First-principles data

Task: estimate the r2SCAN on HSE06 geometries result for an interstitial Ta atom (Ta<sub>i</sub>) in diamond cubic elemental silicon (charge +1, spin 1, about C3v symmetry, nucleus: Si with 4 Si at 2.35 to 2.44 Å and 1 Ta at 2.75 Å, 2.75 Å from the atom with the most spin, mean of 3 alike) (remark: the ground state is unsure; sensitive to the k-mesh; the isotropic part lacks core polarization).
Answer: isotropic ²⁹Si hyperfine coupling a -8.35 MHz and axial ²⁹Si hyperfine coupling b (A∥ = a + 2b) -7.31 MHz

Task: estimate the r2SCAN on HSE06 geometries result for the H-Cl pair (H<sub>i</sub>–Cl<sub>C</sub>) in 4H-carborundum (4H polytype, charge +1, spin 1/2, on the quasi-cubic site of C, about C1 symmetry, nucleus: Si with 4 C at 1.88 to 1.89 Å, 4.88 Å from the atom with the most spin) (remark: the isotropic part lacks core polarization).
Answer: isotropic ²⁹Si hyperfine coupling a -35.0 MHz and axial ²⁹Si hyperfine coupling b (A∥ = a + 2b) -1.26 MHz